Simulation summary

Sn4As3(0001) slab [R-3m, #166] by r²SCAN → surface energy 0.35 J/m²
SrFe2(P2O7)2 [P-1, #2] by r2SCAN+U+rVV10 → energy of formation -2.48 eV per atom
SrGd2BeO5 [Pna2_1, #33] by r²SCAN → energy of formation -3.38 eV per atom
Ca4Ni2CuC5 [C2/m, #12] by r²SCAN → energy of formation -0.23 eV per atom